Computed values

| Compound | Case | Functional | Remark | Shortest Si-Ni bond distance [angstrom] | max. Si-Ni bond distance [angstrom] | d_Si-Si [angstrom] | Bond length between surface Si and adsorbate Zn [angstrom] |
|---|---|---|---|---|---|---|---|
| bare Pnma-NiSi(010) (shortest cell edge along b) | surface Si atom (bonded to 4 Ni and Si, and to Zn of the adsorbate; 0.2 Å above the adsorbate-free surface's top heavy atom; one of 2 alike) beside reacted ZnEt2 (split into C2H5Zn (on Ni and Si) and C2H5 (on Si)), surface coverage 0.44 nm⁻² | r2SCAN+rVV10 | the thin slab distorts; the surface is metastable, as it has a lower form; other products may be lower | 2.26 | 2.51 | 2.51 | 2.37 |